Calculated properties

According to MACE-MPA-0 (machine-learned potential), V_Cs[0] in orthorhombic CsPS3 (Immm) (relative to the pure elements, supercell of 40 atoms) has a formation energy of 2.98 eV.
At the MACE-MPA-0+D3(BJ) (machine-learned potential) level, Si_Ge in chalcopyrite cadmium germanium arsenide (I-42d) (1-in-8 replacement) shows a substitutional energy of -0.15 eV.
At the r²SCAN level, V_P[0] in tetragonal Ba2Ca2PBiO (I4mm) (35-atom simulation cell) (remark: doubtful) shows a net spin magnetic moment per cell of 0.500 μB and a highest spin magnetic moment among all atomic sites of 0.022 μB.
According to PBEsol, a (101) slab of tetragonal silver selenide Ag5Se4 (I4/m) (slab thickness = 11.8 Å) has a DOS near EF (about ±0.2 eV) of 0.386 states/eV per atom.